According to G0W0 from r²SCAN, Ti$_2$Ge$_3$ in Cmce has a G0W0 quasiparticle lifetime of electrons 2 eV above the Fermi level of 6.9 fs, an inelastic mean free path of electrons at 2 eV from one-shot GW of 1.2 nm, an inelastic mean free path of electrons at 5 eV from one-shot GW of 0.4 nm, a G0W0 hole lifetime at 2 eV of 6.1 fs and a hole IMFP at 2 eV (G0W0) of 1.8 nm. At the G0W0 from r²SCAN level, Ti$_3$CN$_2$ in Immm shows a G0W0 quasiparticle lifetime of electrons 2 eV above the Fermi level of 3.8 fs, an inelastic mean free path of electrons at 2 eV from one-shot GW of 1.1 nm, an inelastic mean free path of electrons at 5 eV from one-shot GW of 0.5 nm, a G0W0 hole lifetime at 2 eV of 11.7 fs and a hole IMFP at 2 eV (G0W0) of 6.4 nm. At the G0W0 from r²SCAN level, Ti$_3$MoB$_4$ in Pm shows a G0W0 quasiparticle lifetime of electrons 2 eV above the Fermi level of 8.7 fs, an inelastic mean free path of electrons at 2 eV from one-shot GW of 2.9 nm, an inelastic mean free path of electrons at 5 eV from one-shot GW of 0.5 nm, a G0W0 hole lifetime at 2 eV of 7.0 fs and a hole IMFP at 2 eV (G0W0) of 1.32 nm. At the G0W0 from r²SCAN level, Nb$_4$AlC$_3$ in P6$_3$/mmc shows a G0W0 quasiparticle lifetime of electrons 2 eV above the Fermi level of 7.6 fs, an inelastic mean free path of electrons at 2 eV from one-shot GW of 2.7 nm, an inelastic mean free path of electrons at 5 eV from one-shot GW of 0.7 nm, a G0W0 hole lifetime at 2 eV of 12.7 fs and a hole IMFP at 2 eV (G0W0) of 4.0 nm. At the G0W0 from r²SCAN level, Sc2AgHg in Fm-3m shows a G0W0 quasiparticle lifetime of electrons 2 eV above the Fermi level of 2.6 fs, an inelastic mean free path of electrons at 2 eV from one-shot GW of 0.8 nm, an inelastic mean free path of electrons at 5 eV from one-shot GW of 0.3 nm, a G0W0 hole lifetime at 2 eV of 2.3 fs and a hole IMFP at 2 eV (G0W0) of 2.0 nm. According to G0W0 from r²SCAN, Ti$_3$Ru$_4$Si in Im-3m has a G0W0 quasiparticle lifetime of electrons 2 eV above the Fermi level of 15.8 fs, an inelastic mean free path of electrons at 2 eV from one-shot GW of 3.8 nm, an inelastic mean free path of electrons at 5 eV from one-shot GW of 1.2 nm, a G0W0 hole lifetime at 2 eV of 22.1 fs and a hole IMFP at 2 eV (G0W0) of 6.7 nm. According to G0W0 from r²SCAN, Ti$_4$C$_3$Bi in R-3m has a G0W0 quasiparticle lifetime of electrons 2 eV above the Fermi level of 5.0 fs, an inelastic mean free path of electrons at 2 eV from one-shot GW of 1.0 nm, an inelastic mean free path of electrons at 5 eV from one-shot GW of 0.4 nm, a G0W0 hole lifetime at 2 eV of 15.1 fs and a hole IMFP at 2 eV (G0W0) of 5.6 nm. At the G0W0 from r²SCAN level, Y3As2Te in P-3m1 shows a G0W0 quasiparticle lifetime of electrons 2 eV above the Fermi level of 6.1 fs, an inelastic mean free path of electrons at 2 eV from one-shot GW of 2.66 nm, an inelastic mean free path of electrons at 5 eV from one-shot GW of 0.9 nm, a G0W0 hole lifetime at 2 eV of 19.7 fs and a hole IMFP at 2 eV (G0W0) of 8.0 nm. According to G0W0 from r²SCAN, V$_5$SiB$_2$ T2 phase has a G0W0 quasiparticle lifetime of electrons 2 eV above the Fermi level of 7.9 fs, an inelastic mean free path of electrons at 2 eV from one-shot GW of 1.3 nm, an inelastic mean free path of electrons at 5 eV from one-shot GW of 0.3 nm, a G0W0 hole lifetime at 2 eV of 6.5 fs and a hole IMFP at 2 eV (G0W0) of 1.0 nm. According to G0W0 from r²SCAN, Pu2C3-type yttrium sesquicarbide has a G0W0 quasiparticle lifetime of electrons 2 eV above the Fermi level of 3.7 fs, an inelastic mean free path of electrons at 2 eV from one-shot GW of 1.7 nm and an inelastic mean free path of electrons at 5 eV from one-shot GW of 0.3 nm. According to G0W0 from r²SCAN, A15 Ti$_3$Ir has a G0W0 quasiparticle lifetime of electrons 2 eV above the Fermi level of 4.6 fs, an inelastic mean free path of electrons at 2 eV from one-shot GW of 1.1 nm, an inelastic mean free path of electrons at 5 eV from one-shot GW of 0.4 nm, a G0W0 hole lifetime at 2 eV of 3.2 fs and a hole IMFP at 2 eV (G0W0) of 1.1 nm. According to G0W0 from r²SCAN, SrAu3Al3 in Pmmn has a G0W0 quasiparticle lifetime of electrons 2 eV above the Fermi level of 11.7 fs, an inelastic mean free path of electrons at 2 eV from one-shot GW of 5.7 nm, an inelastic mean free path of electrons at 5 eV from one-shot GW of 1.3 nm, a G0W0 hole lifetime at 2 eV of 6.2 fs and a hole IMFP at 2 eV (G0W0) of 4.3 nm. According to G0W0 from r²SCAN, AgSbTe2 in R-3m has a G0W0 quasiparticle lifetime of electrons 2 eV above the Fermi level of 9.3 fs, an inelastic mean free path of electrons at 2 eV from one-shot GW of 7.5 nm, an inelastic mean free path of electrons at 5 eV from one-shot GW of 2.1 nm, a G0W0 hole lifetime at 2 eV of 11.7 fs and a hole IMFP at 2 eV (G0W0) of 9.5 nm. According to G0W0 from r²SCAN, skutterudite SrRu$_4$Sb$_{12}$ has a G0W0 quasiparticle lifetime of electrons 2 eV above the Fermi level of 13.9 fs, an inelastic mean free path of electrons at 2 eV from one-shot GW of 3.3 nm, an inelastic mean free path of electrons at 5 eV from one-shot GW of 1.8 nm, a G0W0 hole lifetime at 2 eV of 4.0 fs and a hole IMFP at 2 eV (G0W0) of 1.2 nm. At the G0W0 from r²SCAN level, GaAl$_2$C in P6$_3$/mmc shows a G0W0 quasiparticle lifetime of electrons 2 eV above the Fermi level of 17.6 fs, an inelastic mean free path of electrons at 2 eV from one-shot GW of 21.1 nm, an inelastic mean free path of electrons at 5 eV from one-shot GW of 3.3 nm, a G0W0 hole lifetime at 2 eV of 7.9 fs and a hole IMFP at 2 eV (G0W0) of 5.9 nm. According to G0W0 from r²SCAN, ZrIn in P4/mmm has a G0W0 quasiparticle lifetime of electrons 2 eV above the Fermi level of 6.3 fs, an inelastic mean free path of electrons at 2 eV from one-shot GW of 3.6 nm, an inelastic mean free path of electrons at 5 eV from one-shot GW of 1.0 nm, a G0W0 hole lifetime at 2 eV of 5.4 fs and a hole IMFP at 2 eV (G0W0) of 2.9 nm. According to G0W0 from r²SCAN, Pd$_4$Au in Immm has a G0W0 quasiparticle lifetime of electrons 2 eV above the Fermi level of 7.0 fs, an inelastic mean free path of electrons at 2 eV from one-shot GW of 8.4 nm, an inelastic mean free path of electrons at 5 eV from one-shot GW of 2.91 nm, a G0W0 hole lifetime at 2 eV of 1.6 fs and a hole IMFP at 2 eV (G0W0) of 0.5 nm. At the G0W0 from r²SCAN level, Sr4MgIn3 in R-3m shows a G0W0 quasiparticle lifetime of electrons 2 eV above the Fermi level of 6.1 fs, an inelastic mean free path of electrons at 2 eV from one-shot GW of 2.3 nm, an inelastic mean free path of electrons at 5 eV from one-shot GW of 0.8 nm, a G0W0 hole lifetime at 2 eV of 2.5 fs and a hole IMFP at 2 eV (G0W0) of 1.5 nm. According to G0W0 from r²SCAN, LiZrGe in P4/nmm has a G0W0 quasiparticle lifetime of electrons 2 eV above the Fermi level of 5.4 fs, an inelastic mean free path of electrons at 2 eV from one-shot GW of 3.1 nm, an inelastic mean free path of electrons at 5 eV from one-shot GW of 0.7 nm, a G0W0 hole lifetime at 2 eV of 5.0 fs and a hole IMFP at 2 eV (G0W0) of 1.83 nm. According to G0W0 from r²SCAN, Ti$_3$WC$_4$ in R-3m has a G0W0 quasiparticle lifetime of electrons 2 eV above the Fermi level of 9.7 fs, an inelastic mean free path of electrons at 2 eV from one-shot GW of 2.89 nm, an inelastic mean free path of electrons at 5 eV from one-shot GW of 1.2 nm, a G0W0 hole lifetime at 2 eV of 16.3 fs and a hole IMFP at 2 eV (G0W0) of 8.6 nm. At the G0W0 from r²SCAN level, Y$_2$IrGa$_3$ in P6$_3$/mmc (start: r²SCAN) shows a G0W0 quasiparticle lifetime of electrons 2 eV above the Fermi level of 11.4 fs, an inelastic mean free path of electrons at 2 eV from one-shot GW of 2.8 nm, a G0W0 hole lifetime at 2 eV of 5.3 fs, a hole IMFP at 2 eV (G0W0) of 0.9 nm and an inelastic mean free path of electrons at 5 eV from one-shot GW of 0.6 nm. According to G0W0 from r²SCAN, Au2Cd3 in I4/mmm has a G0W0 quasiparticle lifetime of electrons 2 eV above the Fermi level of 18.2 fs, an inelastic mean free path of electrons at 2 eV from one-shot GW of 21.2 nm, an inelastic mean free path of electrons at 5 eV from one-shot GW of 5.52 nm, a G0W0 hole lifetime at 2 eV of 13.7 fs and a hole IMFP at 2 eV (G0W0) of 16.7 nm. At the G0W0 from r²SCAN level, Au$_3$Cd in Pm-3m shows a G0W0 quasiparticle lifetime of electrons 2 eV above the Fermi level of 17.3 fs, an inelastic mean free path of electrons at 2 eV from one-shot GW of 20.8 nm, an inelastic mean free path of electrons at 5 eV from one-shot GW of 5.5 nm, a G0W0 hole lifetime at 2 eV of 19.4 fs and a hole IMFP at 2 eV (G0W0) of 12.6 nm. According to G0W0 from r²SCAN, Sc3C in R-3m has a G0W0 quasiparticle lifetime of electrons 2 eV above the Fermi level of 2.5 fs, an inelastic mean free path of electrons at 2 eV from one-shot GW of 0.5 nm, an inelastic mean free path of electrons at 5 eV from one-shot GW of 0.2 nm, a G0W0 hole lifetime at 2 eV of 3.2 fs and a hole IMFP at 2 eV (G0W0) of 0.6 nm. At the G0W0 from r²SCAN level, Sc3As2S in Immm shows a G0W0 quasiparticle lifetime of electrons 2 eV above the Fermi level of 4.3 fs, an inelastic mean free path of electrons at 2 eV from one-shot GW of 1.18 nm, an inelastic mean free path of electrons at 5 eV from one-shot GW of 0.7 nm, a G0W0 hole lifetime at 2 eV of 16.7 fs and a hole IMFP at 2 eV (G0W0) of 6.8 nm. At the G0W0 from r²SCAN level, Pt$_3$Au$_2$ in R-3m shows a G0W0 quasiparticle lifetime of electrons 2 eV above the Fermi level of 6.7 fs, an inelastic mean free path of electrons at 2 eV from one-shot GW of 9.2 nm, an inelastic mean free path of electrons at 5 eV from one-shot GW of 2.79 nm, a G0W0 hole lifetime at 2 eV of 3.3 fs and a hole IMFP at 2 eV (G0W0) of 1.2 nm. According to G0W0 from r²SCAN, Ta5Ge2As in I4/mcm (start: r²SCAN) has a G0W0 quasiparticle lifetime of electrons 2 eV above the Fermi level of 8.1 fs, an inelastic mean free path of electrons at 2 eV from one-shot GW of 2.0 nm, a G0W0 hole lifetime at 2 eV of 13.6 fs, a hole IMFP at 2 eV (G0W0) of 3.1 nm and an inelastic mean free path of electrons at 5 eV from one-shot GW of 0.5 nm. At the G0W0 from r²SCAN level, L12 Pd3Sn in Pm-3m shows a G0W0 quasiparticle lifetime of electrons 2 eV above the Fermi level of 14.8 fs, an inelastic mean free path of electrons at 2 eV from one-shot GW of 15.8 nm, an inelastic mean free path of electrons at 5 eV from one-shot GW of 2.95 nm, a G0W0 hole lifetime at 2 eV of 4.8 fs and a hole IMFP at 2 eV (G0W0) of 1.0 nm. According to G0W0 from r²SCAN, Ca$_2$PtAg in P2$_1$/m has a G0W0 quasiparticle lifetime of electrons 2 eV above the Fermi level of 5.1 fs, an inelastic mean free path of electrons at 2 eV from one-shot GW of 1.7 nm, an inelastic mean free path of electrons at 5 eV from one-shot GW of 0.4 nm, a G0W0 hole lifetime at 2 eV of 9.8 fs and a hole IMFP at 2 eV (G0W0) of 1.9 nm. At the G0W0 from r²SCAN level, Pd$_4$Se in P-42$_1$c shows a G0W0 quasiparticle lifetime of electrons 2 eV above the Fermi level of 8.0 fs, an inelastic mean free path of electrons at 2 eV from one-shot GW of 3.9 nm, an inelastic mean free path of electrons at 5 eV from one-shot GW of 1.24 nm, a G0W0 hole lifetime at 2 eV of 2.7 fs and a hole IMFP at 2 eV (G0W0) of 0.3 nm. According to G0W0 from r²SCAN, YZrN2 in R-3m has a G0W0 quasiparticle lifetime of electrons 2 eV above the Fermi level of 6.1 fs, an inelastic mean free path of electrons at 2 eV from one-shot GW of 4.5 nm, an inelastic mean free path of electrons at 5 eV from one-shot GW of 1.3 nm, a G0W0 hole lifetime at 2 eV of 5.5 fs and a hole IMFP at 2 eV (G0W0) of 3.9 nm. According to G0W0 from r²SCAN, Sr$_4$RhPd in C2/c has a G0W0 quasiparticle lifetime of electrons 2 eV above the Fermi level of 4.0 fs, an inelastic mean free path of electrons at 2 eV from one-shot GW of 0.9 nm, an inelastic mean free path of electrons at 5 eV from one-shot GW of 0.3 nm, a G0W0 hole lifetime at 2 eV of 6.4 fs and a hole IMFP at 2 eV (G0W0) of 0.6 nm.